Computed values

When InScY₂N₄ (Pmm2) (under uniaxial strain of -3.6% in the [001] direction) is calculated with PBE0-1/3, the calculated band gap is 3.11 eV.
When AlNiPtTi (F4̄3m) is calculated with HSE06 hybrid DFT, the calculated band gap is 0.00 eV.
We ran r2SCAN meta-GGA on Zn₄Pd₂La₃Ca (C2) and found that its calculated band gap is 0.00 eV.
We ran HISS on AlNi₄PdP (P4/mmm) and found that its calculated band gap is 0.00 eV.
We ran B1WC on Ag₂PtPd₃S₆ (P3̄m1) (pressurized to 16 GPa) (remark: doubtful) and found that its calculated band gap is 0.61 eV.
We ran LAK on MgLuNO (P4/mmm) (on the lattice of MgScNO) and found that its calculated band gap is 1.11 eV.
We ran DFT-LDA on PtCo₃N (Pm3̄m) (+1% biaxial strain parallel to (001)) and found that its calculated band gap is 0.00 eV.
When InCu₂Rh₃ (P4/mmm) is calculated with DFT (PBEsol), the calculated band gap is 0.00 eV.